Computed values

[DD-PBE0 on HSE06 geometries] diamond cubic Si (Fd-3m), Pt on Si's site next to interstitial O, charge -1, spin 1/2, about Cs symmetry, nucleus: Si with 1 Pt at 2.34 Å and 3 Si at 2.34 to 2.36 Å, 2.34 Å from the atom with the most spin, mean of 2 alike (remark: sensitive to the k-mesh; rough, as it's sensitive to the k-mesh; the isotropic part lacks core polarization): isotropic HFCC of ²⁹Si = -82.8 MHz, axial spin-dipolar term b of the ²⁹Si A-tensor (A∥ = a_iso + 2b) = -15.3 MHz
[HSE] 4H-SiC, C-site Cl (Cl_C), 4H polytype, charge 0, spin 1/2, on the hexagonal site of C, about Cs symmetry, nucleus: Si with 4 C at 1.88 to 1.91 Å and 1 Si at 2.64 Å, 2.64 Å from the atom with the most spin, mean of 2 alike (remark: the isotropic part lacks core polarization): isotropic HFCC of ²⁹Si = -21.5 MHz, axial spin-dipolar term b of the ²⁹Si A-tensor (A∥ = a_iso + 2b) = -1.19 MHz
[HSE] beta-Si3N4 (P63/m), interstitial Fe, charge -2, spin 1, about Cs symmetry, nucleus: Si with 4 N at 1.71 to 1.79 Å and 1 Fe at 2.35 Å, 2.35 Å from the atom with the most spin (remark: the isotropic part lacks core polarization): isotropic HFCC of ²⁹Si = 5.21 MHz, axial spin-dipolar term b of the ²⁹Si A-tensor (A∥ = a_iso + 2b) = -0.41 MHz